pristine Cu(111), surface Cu atom (bonded to 9 Cu, and to Ge and I of the adsorbate; level with the adsorbate-free surface's top heavy atom) beside reacted GeI4 (split into GeI (on Cu) and 3 × I (on Cu)), coverage = 1.14/nm2 by RPBE ΔSCF on r2SCAN+rVV10 geometries (remark: its lab check passed, but had no case like this; other products may be lower) -> Cu 2p3/2 BE (vs. E_F, one-point calibration to experiment) 932.82 eV, copper 2p3/2 core-electron binding energy shift (ΔCEBE) from the same level in the substrate 0.01 eV